DFT results

| formula | symmetry | case | functional | remark | result |
|---|---|---|---|---|---|
| ZrCo4Ge6 (zirconium cobalt germanide) | #121 | (001) facet, slab thickness = 8.5 Å | r²SCAN | - | DOS within ~0.2 eV of EF 0.503 states/eV per atom |
| intermetallic TiNbFe4 | #216 | Co atom occupying a Fe lattice site, 1 in every 16 substituted | mBEEF | doubtful: it includes the strain energy of another functional's geometry | substitution energy E_sub -0.11 eV |
| CGeSi2 | #8 | - | r²SCAN | - | unit-cell parameter a 8.285 Å; lattice parameter b 3.427 Å; cell parameter along the c axis 6.129 Å; D_calc 3.641 g/cm^3; average nearest-neighbour interatomic distance 1.971 Å; conventional-cell β 132.4 degrees |
| CGaTi2 MAX phase | - | - | LDA | - | DOS within ~0.4 eV of EF 0.398 states/eV per atom |
| ordered Sn0.125Ge0.75Si0.125 | #8 | neutral missing Ge atom (site 1 of 12), 32 atoms per supercell, pure elements as reference | optB88-vdW | doubtful: it includes the strain energy of another functional's geometry | E_f 1.27 eV |
| Ti5Co4Al | P4/mmm | - | GGA-PBEsol | - | softest optical mode frequency at q = 0 (negative if unstable) 64.27 cm-1 |
| intermetallic Pt3Sn4 | #12 | - | HSE | - | calculated band gap 0.00 eV |
| YRh4Si2 (yttrium rhodium silicide) | #136 | Sb atom occupying a Si lattice site, 1 in every 8 substituted | GGA-PBEsol | - | substitution energy E_sub 1.43 eV |